First-principles data

LiF (space group Fm-3m), +1% uniaxial strain along [001], other dimensions held by PBEsol -> calculated band gap Eg 9.0 eV [experiment: unstrained LiF (rock salt, Fm-3m): band gap 13.7 eV (mostly low-temperature values)]
TiNi (space group P4/nmm), +3% biaxial strain in the (001) plane by r2SCAN (remark: doubtful: it includes the strain energy of another functional's geometry) -> strain-induced change in total energy 7.528 meV per atom
intermetallic CuAl2 (space group I4/mmm) by PBE -> frequency of the lowest Γ-point optical mode (negative values denote imaginary frequencies) 161.2 cm^-1
intermetallic AuAg3In3Ga (space group Amm2), -3% equibiaxial strain in (010) by AM05 -> density of states within about 0.2 eV of the Fermi energy 0.309 states/eV per atom, strain-induced change in total energy 7.448 meV per atom, half-trace of the in-plane stress tensor (compression negative) -2.139 GPa